Calculated properties

Q: What does vdW-DF2 give for hexagonal Ru₇Al (P-6m2, #187)?
A: The average DOS within approximately ±0.2 eV of the Fermi level is 0.947 states/eV per atom.

Q: What does r²SCAN give for PdCu2Al (P4/mmm)?
A: The average DOS within approximately ±0.2 eV of the Fermi level is 0.373 states/eV per atom, the avg. Fermi velocity vF is 7.056 10⁵ m/s, the arithmetic mean of the Voigt and Reuss shear moduli is 57.04 GPa, the VRH Young's modulus is 153.4 GPa, the C11 is 203.6 GPa and the C12 is 158.5 GPa.

Task: estimate the HSE result for tetragonal Sc₃Cu₂Zn (P4/mmm, #123).
Answer: average DOS within approximately ±0.2 eV of the Fermi level 0.504 states/eV per atom

Q: What does r²SCAN give for monoclinic MgAgInAl (Cm, #8)?
A: The average DOS within approximately ±0.2 eV of the Fermi level is 0.254 states/eV per atom, the avg. Fermi velocity vF is 10.57 10⁵ m/s, the Drude ħω_p (rms average over x, y and z) is 6.323 eV and the orientation-averaged ρλ product is 14.36 10⁻¹⁶ Ω m².